* monoclinic Ta₂InSe₂S₂ (space group Cm): DFT-PBEsol density of states within about 0.4 eV of the Fermi level 0.428 states/eV per atom, energy relative to the Imm2 order 4.944 meV/atom
* orthorhombic FeCuSn (space group Cmcm): DFT (r2SCAN) density of states within about 0.4 eV of the Fermi level 0.415 states/eV per atom, largest spin moment on one atom 2.796 μB
* Ta4Cr3C7 (space group R3), spins 120° order: DFT-PBEsol density of states within about 0.4 eV of the Fermi level 0.466 states/eV per atom, largest spin moment on one atom 0.017 μB
* Ti8AgPdZn2 (space group I4/mmm), +1% uniaxial strain along [001], other dimensions held: HISS density of states within about 0.4 eV of the Fermi level 0.390 states/eV per atom